Calculated properties

formula  symmetry  system  method  result
AlAg(001) surface  Fd-3m  6.0 Å thin film  r2SCAN+D4  workfunction 4.34 eV
ZnAg6Ca2  P-3m1  substitutional nickel on the silver site, on 1 of 18 sublattice sites  r2SCAN meta-GGA  density of states within about 0.4 eV of the Fermi energy 0.374 states/eV per atom
MoWNb2  P4/mmm  neutral niobium-on-tungsten antisite defect, cell size N_atoms = 32  OFR2  density of states within about 0.4 eV of the Fermi energy 0.727 states/eV per atom
Sc2ZrN2  R-3m  -  DFT (PBEsol)  compression modulus 139 GPa